Computed values

BaGaTaO5 [C2/c]; HSE06; electronic dielectric constant 3.78; refraction index 1.94; birefringence 0.048; normal-incidence reflectivity from ε∞ 0.103; αe 13.3 Å³ per formula unit
Ba5SrTe6 [C2/m]; r2SCAN+rVV10; mean force-constant self-term for Ba 61 N/m; mean force-constant self-term for Sr 51 N/m; mean force-constant self-term for Te 57 N/m
Bi7O5F11 [C2], electrons; r2SCAN+SOC; largest ratio of power factor to scattering time at room temperature 5.5 ×10¹⁰ W/(m K² s); largest ratio of power factor to scattering time at 600 K 9.6 ×10¹⁰ W/(m K² s); largest ratio of power factor to scattering time at 900 K 12 ×10¹⁰ W/(m K² s)
Zn2PtO4 [P4322], at 300 K; r2SCAN; force from third-order IFCs as % of that from second-order IFCs at classical thermal displacements 15; 4ph percentage of the scattering rate of heat-carrying modes 5; percentage contribution of tunneling to thermal conductivity 2